DFT results

Task: estimate the rev-vdW-DF2 result for CHNH on Mo/N-terminated β-Mo2N(001) (remark: this method missed its lab check).
Answer: ΔE_form with CH4, NH3 and H2 gases as the energy reference 0.32 eV

Task: estimate the HSE06 (relaxed in HSE06) result for substitutional N at the O site in low-density amorphous InGaZnO4 (ρ = 5.53 g/cm³) (O site originally coordinated by Ga (1.85 Å) and two Zn (1.87, 1.97 Å), EF at the CBM, referenced to ½N2 and ½O2) (remark: a learned potential made the glass; not checked against measurements, and a related check on crystals missed; one site in one model; the glass itself moved as HSE06 relaxed it).
Answer: E^f (q = +1) 5.35 eV

Q: What does RPBE//rev-vdW-DF2 give for the CH2OH adsorbate on Mo(111) (remark: the same calculation in rev-vdW-DF2 missed its lab check)?
A: The ΔE_form with CH4, H2O and H2 gases as the energy reference is 1.30 eV.

Task: estimate the rev-vdW-DF2 result for the RuH(PF2)(PF3)2 adsorbate on Ru(0001) (remark: this method missed its lab check).
Answer: formation energy relative to Ru(s), HF(g), PH3(g) and H2(g) -8.23 eV

Q: What does rev-vdW-DF2 give for Al/Co-terminated CoAl(110) with adsorbed CH2NC (remark: this method missed its lab check)?
A: The ΔE_form with CH4, NH3 and H2 gases as the energy reference is 2.82 eV.

Q: What does RPBE//rev-vdW-DF2 give for Al/Ni-terminated NiAl(110) with adsorbed BN (remark: the same calculation in rev-vdW-DF2 missed its lab check)?
A: The ΔE_form with BH3, NH3 and H2 gases as the energy reference is 0.03 eV.

Q: What does RPBE//rev-vdW-DF2 give for SiHN(CH3)2* on Si-terminated t-MoSi2(112) (remark: the same calculation in rev-vdW-DF2 missed its lab check; the surface itself rearranges)?
A: The formation energy (gas-phase reference states: CH4, NH3, SiH4, H2) is 1.72 eV.

Task: estimate the RPBE//rev-vdW-DF2 result for the CFO adsorbate on W(110) (remark: the same calculation in rev-vdW-DF2 missed its lab check).
Answer: formation energy (gas-phase reference states: H2O, CH4, HF, H2) 1.59 eV

Q: What does RPBE//rev-vdW-DF2 give for Al/Sc-terminated Al3Sc(111) with adsorbed AlI2 (remark: the same calculation in rev-vdW-DF2 missed its lab check)?
A: The formation energy relative to Al(s), HI(g) and H2(g) is -2.56 eV.

Q: What does rev-vdW-DF2 give for the SiClI2 adsorbate on (021)-oriented C49 TiSi2 terminated by its Si plane (lattice constants a < c < b) (remark: this method missed its lab check; the surface itself rearranges; an adsorbate has partly split)?
A: The formation energy (gas-phase reference states: HCl, SiH4, HI, H2) is -3.51 eV.

Task: estimate the r2SCAN result for chlorine substituting for oxygen in amorphous indium gallium zinc oxide (In:Ga:Zn = 2:2:1) (O site originally coordinated by Zn (1.91 Å) and three In (2.14, 2.18, 2.25 Å), EF at the CBM, referenced to ½Cl2 and ½O2) (remark: a learned potential made the glass; not checked against measurements; one site in one model; in a larger cell the conduction band may take its electrons).
Answer: E^f (q = -1) 3.64 eV

Q: What does RPBE//rev-vdW-DF2 give for CH2CHCCH2 adsorbed on Ir(111) (remark: the same calculation in rev-vdW-DF2 missed its lab check)?
A: The formation energy with CH4(g) and H2(g) as reference states is 4.14 eV.